the H interstitial near the amorphous HfO2/monolayer WS2 interface (0.4 Å into monolayer WS2 from interface 2, bonded to 1 O in charge state +1 and to 1 Hf in charge state -1) was studied in HSE06+D3(BJ) (remark: one site in one model; one charge is only metastable; this method missed its lab check; includes rebonding), where its vertical level above valence band of monolayer WS2 (charge 0 to +1) equals 0.77 eV, its relaxation energy after the vertical transition (charge 0 to +1) equals 3.48 eV and its mass-weighted displacement ΔQ between the charge states (+1/0) equals 8.8 amu^½ Å.